First-principles data

TM gives MoWIrCu (space group F222) (remark: doubtful: it includes the strain energy of another functional's geometry) an excess enthalpy over a mechanical mixture of I4/mmm W₂IrCu and I4/mmm Mo₂IrCu of -4.790 meV per atom.